First-principles data

The neutral point defect Ni_{Pt} in ZrPtNi4 (space group F-43m) (relative to the pure elements, supercell of 24 atoms) was studied in MACE-MPA-0 (machine-learned potential), where its E_f equals 1.13 eV.
A neutral Ag vacancy in Ag2CrGaO4 (space group C2/m) (32-atom cell, from the pure elements) was studied in GAM (remark: doubtful: it includes the strain energy of another functional's geometry), where its E_f equals 0.27 eV.
Within optB88-vdW, the neutral point defect V_{La} (next to 2 Pd and 1 Pt) in La8PtPd5 (space group I-4) (relative to the pure elements, supercell of 28 atoms) (remark: doubtful: it includes the strain energy of another functional's geometry) is found to have an E_f of 1.62 eV.
The (10-10) surface of Ti3Cu4Ge2 (space group P-62m) (15.9 Å film) was studied in HSE (remark: doubtful: it includes the strain energy of another functional's geometry), where its specific surface energy equals 2.06 J m-2.
The point defect W_{V} (9-fold site) in MgV4O10 (space group Amm2) (1 in every 12 substituted) was studied in GGA-PBEsol, where its DOS within ~0.4 eV of E_F equals 0.224 states/eV per atom, its spin polarisation near the Fermi level equals 74.76 %, its total magnetization of the cell equals 6.998 Bohr magnetons and its maximum atom-resolved spin moment equals 0.667 Bohr magnetons.
Within optB88-vdW, the point defect Al_{Nb} in L10 NbIr (12.5% Al-doped) is found to have a DOS within ~0.4 eV of E_F of 0.562 states/eV per atom.
the ordered Rb0.5K1.5NaAs(11-20) surface (space group P3m1) (slab thickness = 13.3 Å) was studied in r2SCAN+rVV10, where its E_vac − E_CBM equals 2.52 eV.
Within LDA, the Ta2CN(11-20) surface (space group P3m1) (slab thickness = 6.5 Å) (remark: doubtful: it includes the strain energy of another functional's geometry) is found to have a specific surface energy of 2.03 J m-2.
Cu2HgSiS4 (space group Pmn21) was studied in HSE, where its calculated largest eigenvalue gap in the neighborhood of the Fermi level equals 1.687 eV and its calculated ε(lowest unoccupied) − ε(highest occupied) equals 1.687 eV.
The neutral point defect Ga_{Cr} in CrRh6Ga (space group P4/mmm) (relative to the pure elements, supercell of 32 atoms) was studied in MACE-MPA-0 (machine-learned potential), where its E_f equals -0.51 eV.
Within r²SCAN, the VCo4Al5(101) surface (space group P4/mmm) (slab thickness = 8.3 Å) (remark: doubtful) is found to have a specific surface energy of 2.48 J m-2.
the ZrNiGe(001) surface (space group P4/nmm) (slab thickness = 12.8 Å) was studied in r²SCAN, where its specific surface energy equals 1.51 J m-2.
The neutral point defect Al_{In} (site 1 of 2) in ordered In0.75Al0.25As (space group R-3m) (calculated in a cell of 32 atoms) was studied in MVS, where its DOS within ~0.4 eV of E_F equals 0.388 states/eV per atom.
Within PET-OMat-S (machine-learned potential), V5W3Pd4 (space group I4mm) is found to have a ΔH_f of -0.04 eV/atom.
The (100) surface of SrCuGa2Al (space group I-4m2) (10.5 Å film) was studied in MACE-MPA-0 (machine-learned potential), where its specific surface energy equals 0.86 J m-2.
The point defect Br_{Se} in 2H-NbSe2 (1 in every 16 substituted) was studied in TM (remark: doubtful: the cells may differ in a second way, such as a distortion that only some of them made, so their differences needn't come from the stated change), where its DOS within ~0.4 eV of E_F equals 0.606 states/eV per atom.